compound; symmetry; method; result
YV6Ge6; P6/mmm; DFT-r2SCAN; "avg. Bader vol. (Y) 14.2 Å³; avg. Bader vol. (V) 11.5 Å³; avg. Bader vol. (Ge) 19.4 Å³"
KNa2AuO2; Pnnm; DFT-r2SCAN; "avg. Bader vol. (K) 19.9 Å³; avg. Bader vol. (Na) 9.2 Å³; avg. Bader vol. (Au) 31.6 Å³; avg. Bader vol. (O) 18.6 Å³"
LaY7O12; C2/c; DFT-r2SCAN; "avg. Bader vol. (La) 19.0 Å³; avg. Bader vol. (Y) 13.0 Å³; avg. Bader vol. (O) 16.4 Å³"
TlBr2F; C2/m; r2SCAN+rVV10; "avg. Bader vol. (Tl) 18.2 Å³; avg. Bader vol. (Br) 36.5 Å³; avg. Bader vol. (F) 17.6 Å³"